DFT (r2SCAN) gives NaPt2Cu3 in P6/mmm a magnetic moment of 0.00 μ_B/atom.
DFT (r2SCAN) gives YOs in Pm-3m a magnetic moment of 0.00 μ_B/atom.
r2SCANh predicts that CaCuO2Br in Cmcm has a magnetic moment of 0.00 μ_B/atom.
DFT (r2SCAN) predicts that Li2TiP2 in P-3m1 has a magnetic moment of 0.00 μ_B/atom.
r2SCAN+U+rVV10 predicts that Ni2GeCl6 in Pnnm has a magnetic moment of 0.00 μ_B/atom.
DFT (r2SCAN) predicts that Cs3MnO3 in P-1 has a magnetic moment of 0.00 μ_B/atom.
DFT-PBE gives LaOsIrB2 in Fdd2 a magnetic moment of 0.00 μ_B/atom.
DFT (r2SCAN) gives CuN3 in I41/amd a magnetic moment of 0.00 μ_B/atom.
DFT-PBE predicts that KCu3S2 in P-3m1 has a magnetic moment of 0.00 μ_B/atom.
r2SCAN+rVV10 gives KInSnS4 in P2_1/m a magnetic moment of 0.00 μ_B/atom.
hybrid DFT (HSE06) gives MgAlF5 in Immm a magnetic moment of 0.00 μ_B/atom.
DFT (r2SCAN) gives PaTaN3 in Cmcm a magnetic moment of 0.00 μ_B/atom.
hybrid DFT (HSE06) predicts that KNaSO4 in I-4 has a magnetic moment of 0.00 μ_B/atom.
DFT (r2SCAN) predicts that YPdSi in Pmmn has a magnetic moment of 0.00 μ_B/atom.
r2SCAN+D4 gives (PF3)(NH3) in Cm a magnetic moment of 0.00 μ_B/atom.
DFT (r2SCAN) predicts that potassium isocyanate (KOCN) in R3m has a magnetic moment of 0.00 μ_B/atom.